Computed values

ZnBaSi(11-20) (P63/mmc), 4.3 Å thick layer by r²SCAN => EA 2.2 eV
KZnP (P63/mmc), (11-20) surface, 4.0 Å film by r²SCAN => EA 1.4 eV
Cd2OSe(100) (Cmc21), 3.7 Å thick layer by PBEsol => EA 4.1 eV
CdCu2SiS2Se2(110) (Fmm2), 8.3 Å thick layer by HISS => EA 5.1 eV
ZnMg2SSe2(100) (Cmc21), 12.3 Å thick layer by r²SCAN => EA 3.1 eV
Al3GaAsSb3(11-20) (P3m1), 4.3 Å thick layer by r²SCAN => EA 3.7 eV
CdFrI3(001) (C2/m), 12.2 Å thick layer by HSE03 => EA 2.6 eV
LiPoO2Br(010) (P21/m), 8.2 Å thick layer by r²SCAN => EA 3.5 eV
InGa2Te3, neutral Te vacancy (site 2 of 6) in a sheet, 36-atom cell by r²SCAN (remark: doubtful) => EA 3.8 eV
SiSSe (P21/c), 2D form, layer count 3 by vdW-DF-cx (remark: doubtful: the cell may not be fully relaxed) => EA 3.4 eV
Zn4CdS4Se(100) (I-4m2), 7.8 Å thick layer by r2SCAN+D4 => EA 3.6 eV
ordered Hf0.6Zr0.4Se2, Sn dopant on a Zr site (Sn_Zr) in a sheet, 1 out of 4 by HSEsol => EA 5.5 eV
AlYN2(010) (Pna21), 14.0 Å thick layer by r2SCAN+D3(BJ)-ATM => EA 1.5 eV
GST124, 2D form by LDA (remark: doubtful) => EA 5.1 eV
CdCl2-type CdBr2 (R-3m), sheet, 5 layers by LDA => EA 4.8 eV
Mg2SSe (Pmmn), (100) surface, 5.6 Å film by r²SCAN => EA 3.9 eV
ordered Ga0.8Al0.2As(100) (Imm2), 8.1 Å thick layer by PBEsol => EA 4.1 eV
TeAsCl (P3m1), 2D form, layer count 2 by r2SCAN+D3(BJ) (remark: doubtful) => EA 3.5 eV
AlP3, (10-11) slab, ≈10-Å-thick layer by PBEsol => EA 4.1 eV
silicon diphosphide, Ge dopant on a P site (Ge_P) (site 2 of 4) in a sheet, 1 out of 32 by HSE06 => EA 5.1 eV
ordered Sn0.5Ge0.5O2(110) (I41md), 9.2 Å thick layer by TM => EA 5.9 eV
K2Pd3Te4 (Fmmm), (001) surface, 13.5 Å film by PBEsol => EA 3.1 eV
Rb3BAs2(110) (C2/c), 13.0 Å thick layer by PBEsol => EA 1.5 eV
dibarium trisilicate(100) (P21/c), 12.4 Å thick layer by r2SCAN+D4 => EA 1.0 eV